O-for-N substitution at the Σ = 5 (210)[001] symmetric tilt GB in rock-salt-structured TiN, substituting for N 1.0 Å from the boundary plane, one solute atom per 0.80 nm²; DFT (r2SCAN) (remark: not checked against measurements); segregation energy from a substitutional site in bulk TiN (negative if bound) -0.30 eV